First-principles data

| Crystal | Space group | Method | Remark | Highest zone-center phonon [cm-1] |
|---|---|---|---|---|
| FeNi | Pm-3m | MACE-MPA-0 (machine-learned potential) | without LO-TO splitting | 199 |